First-principles data

We ran optB86b-vdW on a (100)-oriented Ga2Ir2La surface [P4/nmm, no. 129] (8.5-Å-thick slab) and found that its WF is 4.10 eV.